r²SCAN gives the carbon interstitial (C_i) in the vicinity of the SiO2–4H-SiC(1-100) interface (0.9 Å into the 4H-SiC from interface 1, bonded to 3 C at charge +2, bonded to 3 C + 1 Si at charge -4) (remark: one site in one model; a metastable level in HSE06; includes a wider rearrangement of the stack; the defect moves or rebonds away from this site; the same calculation in HSE06 missed its lab check) a defect level (0/-1) above EV of 4H-SiC of 2.50 eV.